DFT results

(110)-oriented Bi$_2$In$_5$Te surface in I4/mcm by r2SCAN+rVV10 => electron work function 4.03 eV
Mg3TeSe2 in Cc by r2SCAN+rVV10 => formation enthalpy -1.30 eV/atom
B1 CsF by r2SCAN meta-GGA => magnetization M 0.00 Bohr magnetons per atom
CuS$_2$Tm in Pnma by r2SCAN+rVV10 => incompressibility 84 GPa